Computed values

crystal & case & method & remark & H − H(separated reactants) at 298 K [kJ/mol] \\
\hline
entrance-channel complex of the gas-phase ScBr3 + Si2H6 → ScHBr2 + SiH3SiH2Br exchange reaction & singlet state & ωB97M-V//ωB97X-D3(BJ) & not checked against measurements & -47.2 \\
the product complex of the gas-phase silylation Cu(hfac)(vtms) + SiH4 → Cu(SiH3)(vtms) + Hhfac & singlet; Hhfac: hexafluoroacetylacetone (enol), hfac: hexafluoroacetylacetonate, vtms: vinyltrimethylsilane, SiC5H12 & PBE0-D3(BJ)//ωB97X-D3(BJ) & not checked against measurements & 105.5 \\
intermediate local minimum on the potential energy surface of the gas-phase protolysis NbI5 + N2H4 → Nb(NH2NH)I4 + HI & singlet spin state, no reacting bonds other than H–N (old) and Nb–N (new) & PBE0-D3(BJ)//ωB97X-D3(BJ) & not checked against measurements & -78.4 \\
the reactant complex of the gas-phase oxidative addition Pt(CH3)2 + SiH2Cl2 → PtH(SiHCl2)(CH3)2 & singlet & ωB97M-V//ωB97X-D3(BJ) & not checked against measurements & -70.5 \\
an intermediate of the gas-phase ligand exchange AlF3 + AlCl3 → AlClF2 + AlCl2F & singlet, with both the old and the new bonds & PBE0-D3(BJ)//ωB97X-D3(BJ) & not checked against measurements & -169.4 \\
post-reaction complex of the ligand exchange AlF3 + Al(CH3)2Cl → AlClF2 + Al(CH3)2F in the gas phase & singlet state & PW6B95-D3(BJ)//ωB97X-D3(BJ) & not checked against measurements & -200.2 \\
the reactant complex of the gas-phase abstraction Ir(MeCp)(cod) + H → Ir(cyclo[C(CH2)CHCHCHCH])(cod) + H2 & doublet; cod: 1,5-cyclooctadiene & r²SCAN-D4//ωB97X-D3(BJ) & not checked against measurements & -1.2 \\
pre-reaction complex of the gas-phase protolysis SiH3N(CH3)2 + HCl → SiH2ClN(CH3)2 + H2 & singlet state & PBE0-D3(BJ)//ωB97X-D3(BJ) & not checked against measurements & -38.5 \\
reactant complex of the gas-phase oxidative addition Rh(C2H4)Cp + H2O → RhH(C2H4)Cp(OH) & singlet state & PW6B95-D3(BJ)//ωB97X-D3(BJ) & not checked against measurements & -54.2 \\
intermediate local minimum on the potential energy surface of the gas-phase protolysis TaCl5 + N2H4 → Ta(NH2NH)Cl4 + HCl & singlet spin state, no reacting bonds other than H–N (old) and Ta–N (new) & r²SCAN-D4//ωB97X-D3(BJ) & not checked against measurements & -34.3 \\
the reactant complex of the gas-phase protolysis Al(C2H5)3 + CH3OH → Al(C2H5)2(CH3O) + C2H6 & singlet & ωB97M-V//ωB97X-D3(BJ) & not checked against measurements & -84.0 \\
product complex of the gas-phase ligand exchange Ir(hfac)(CO)2 + AlH3 → IrH(CO)2 + AlH2(hfac) & singlet; hfac: hexafluoroacetylacetonate & ωB97M-V//ωB97X-D3(BJ) & not checked against measurements & -287.7 \\
reactant-side complex along the gas-phase abstraction path from TiBr4 + SiH3 to TiBr3 + SiH3Br & doublet spin state & PBE0-D3(BJ)//ωB97X-D3(BJ) & not checked against measurements & -6.6 \\
reactant complex of the gas-phase ligand exchange Ir(MeCp)(chd) + AlCl3 → Ir(chd)Cl + Al(MeCp)Cl2 & singlet; chd: 1,3-cyclohexadiene & r²SCAN-D4//ωB97X-D3(BJ) & not checked against measurements & -72.9 \\
intermediate in the gas-phase ligand-exchange reaction TiBr4 + AlCl3 → TiBr3Cl + AlBrCl2 & 2S+1 = 1, both reactant-side and product-side bonds present & ωB97M-V//ωB97X-D3(BJ) & not checked against measurements & -49.0 \\
reactant complex for gas-phase oxidative addition of HCl to Co(CO)2(NO) to give CoHCl(CO)2(NO) & singlet state & PW6B95-D3(BJ)//ωB97X-D3(BJ) & not checked against measurements; spin-contaminated & 7.3 \\
the reactant complex of the gas-phase protolysis Nb((CH3)3CN)(N(CH3)2)3 + HCOOH → Nb((CH3)3CN)(N(CH3)2)2(HCOO) + HN(CH3)2 & singlet & PW6B95-D3(BJ)//ωB97X-D3(BJ) & not checked against measurements & -41.2 \\
the reactant complex of the gas-phase oxidative addition Ru(PhEt) + CH3OH → RuH(CH3O)(PhEt) & triplet; PhEt: ethylbenzene & ωB97M-V//ωB97X-D3(BJ) (ωB97X-V for some structures) & not checked against measurements & -58.5 \\
intermediate in the gas-phase ligand-exchange reaction AlH(CH3)2 + AlI3 → Al(CH3)2I + AlHI2 & 2S+1 = 1, both reactant-side and product-side bonds present & ωB97M-V//ωB97X-D3(BJ) & not checked against measurements & -134.7 \\
reactant complex of the gas-phase reaction Hf(CH3O)3Cp + SiH(NH2)3 → HfH(CH3O)2Cp + Si(NH2)3(OCH3) & singlet; second reactant: a molecular model of a hydride on nitride; surface modeled: silicon nitride & ωB97M-V//ωB97X-D3(BJ) & not checked against measurements & -47.2 \\
PtF5···HF product complex formed by gas-phase abstraction from PtF6 by atomic hydrogen & doublet spin state & ωB97M-V//ωB97X-D3(BJ) & not checked against measurements; strong spin-orbit coupling is left out & -486.0 \\
reactant complex of the gas-phase oxidative addition Rh(acac)(CO) + CH3CH2I → Rh(C2H5)(acac)I(CO) & singlet; acac: acetylacetonate & PW6B95-D3(BJ)//ωB97X-D3(BJ) & not checked against measurements & -113.9 \\
the reactant complex of the gas-phase oxidative addition Ru(CO)4 + H2O → RuH(OH)(CO)4 & singlet & r²SCAN-D4//ωB97X-D3(BJ) & not checked against measurements & -31.7 \\
pre-reactive complex in the gas-phase reaction of C6H5NH2 with Si(NH2)(OSiH3)3 to give NH3 and Si(OSiH3)3(NHC6H5) & singlet; second reactant: a molecular model of an amino group on oxide; surface modeled: silicon oxynitride & r²SCAN-D4//ωB97X-D3(BJ) & not checked against measurements & -26.1 \\